{"compound": "cubic Al4AsP3", "space_group": "P-43m", "method": "PBEsol", "incompressibility [GPa]": 83}
{"compound": "trigonal In2AlP2As", "space_group": "P3m1", "method": "PBE", "incompressibility [GPa]": 62}
{"compound": "monoclinic WMo2C3", "space_group": "Cm", "method": "PBEsol", "incompressibility [GPa]": 384}
{"compound": "hexagonal FePd", "space_group": "P63/mmc", "method": "MEAM (force field)", "incompressibility [GPa]": 170}
{"compound": "orthorhombic Na4Au2SbAs", "space_group": "Amm2", "method": "PBE", "incompressibility [GPa]": 27}
{"compound": "trigonal Hf3CN2", "space_group": "P-3m1", "method": "PET-OMAD-S (machine-learned potential)", "incompressibility [GPa]": 251}
{"compound": "rhombohedral Sn2S3Se", "space_group": "R-3m", "method": "PBEsol", "incompressibility [GPa]": 40}
{"compound": "tetragonal Si2GeC", "space_group": "P-4m2", "method": "GFN1-xTB (tight binding)", "incompressibility [GPa]": 125}
{"compound": "Mg3ZnO4", "space_group": "P-43m", "method": "rigid-ion Morse (force field)", "incompressibility [GPa]": 128}
{"compound": "tetragonal WGeSi", "space_group": "I4mm", "method": "SevenNet-l3i5 (machine-learned potential)", "incompressibility [GPa]": 216}
{"compound": "cubic AlGa3N4", "space_group": "P-43m", "method": "r²SCAN", "incompressibility [GPa]": 201}
{"compound": "triclinic Pd2Pt2Al3Ge", "space_group": "P1", "method": "MACE-MPA-0 (machine-learned potential)", "incompressibility [GPa]": 150}
{"compound": "zinc-blende CdTe", "method": "MACE-MPA-0 (machine-learned potential)", "incompressibility [GPa]": 33, "experiment": "bulk modulus 42 GPa (cubic ZnS type, mean cation polyhedral modulus, equals crystal's by symmetry)"}
{"compound": "tetragonal NiPdMn2", "space_group": "I4/mmm", "method": "PET-OMat-S (machine-learned potential)", "remark": "not the ground state", "incompressibility [GPa]": 135}
{"compound": "triclinic SnSi2GeO8", "space_group": "P-1", "method": "rigid-ion Morse (force field)", "incompressibility [GPa]": 274}
{"compound": "tetragonal HfZrCN", "space_group": "P4/mmm", "method": "PBE", "incompressibility [GPa]": 246}
{"compound": "monoclinic Sc2AlIn2GaN6", "space_group": "C2", "method": "SevenNet-l3i5 (machine-learned potential)", "incompressibility [GPa]": 159}
{"compound": "orthorhombic CoAgCu3", "space_group": "Imm2", "method": "EAM (force field)", "remark": "doubtful: it relaxed to a cell whose proportions differ from the given one's by over 8%", "incompressibility [GPa]": 126}
{"compound": "orthorhombic Pt2GeSi", "space_group": "Pmn21", "method": "PET-OMAD-S (machine-learned potential)", "incompressibility [GPa]": 175}
{"compound": "AlInGa2O6", "space_group": "Cm", "method": "SevenNet-l3i5 (machine-learned potential)", "incompressibility [GPa]": 141}
{"compound": "rhombohedral Cd3HgSTe3", "space_group": "R3m", "method": "r²SCAN", "incompressibility [GPa]": 41}
{"compound": "rhombohedral ScInN2", "space_group": "R-3m", "method": "MACE-MPA-0 (machine-learned potential)", "incompressibility [GPa]": 158}
{"compound": "monoclinic TiHfCN", "space_group": "Pm", "method": "PET-OMat-S (machine-learned potential)", "incompressibility [GPa]": 242}
{"compound": "monoclinic HfSnGeSiO8", "space_group": "C2", "method": "MACE-MPA-0 (machine-learned potential)", "incompressibility [GPa]": 13}
{"compound": "KNa3H4", "space_group": "Pm-3m", "method": "PET-OMAD-S (machine-learned potential)", "incompressibility [GPa]": 19}
{"compound": "Mg2Zn2SnSiO8", "space_group": "Imm2", "method": "MACE-MPA-0 (machine-learned potential)", "incompressibility [GPa]": 155}
{"compound": "Fe4Co3Ni", "space_group": "P4/mmm", "method": "PBE", "incompressibility [GPa]": 184}
{"compound": "Pb5S4Se", "space_group": "Immm", "method": "PBE", "incompressibility [GPa]": 52}
{"compound": "monoclinic HfMoAs4", "space_group": "Cm", "method": "PET-OMAD-S (machine-learned potential)", "incompressibility [GPa]": 123}
{"compound": "cubic Si4Sn3Ge", "space_group": "P-43m", "method": "PBEsol", "incompressibility [GPa]": 65}
{"compound": "Mg3Cd5Hg2S2Se8", "space_group": "Pm", "method": "PET-OMAD-S (machine-learned potential)", "incompressibility [GPa]": 51}
{"compound": "Ge5SiN8", "space_group": "I-4", "method": "PBEsol", "incompressibility [GPa]": 204}